Calculations on the Ge(C3H4O3)(OH)4²⁻ ion in water solution (octahedral, singlet, ligand bound by 1 alcohol O and 1 carboxyl O; ligand, in any protonation state: L-lactate) with ωB97M-V/SMD//B3LYP-D4 with no outer waters yield a Ge IAO atomic charge of 1.64 e, an intrinsic atomic orbital charge on the L-lactate ligand of -1.31 e, a mean partial charge per coordinated hydroxide in the intrinsic atomic orbital basis of -0.58 e and a q_IAO(most positive H) of 0.380 e.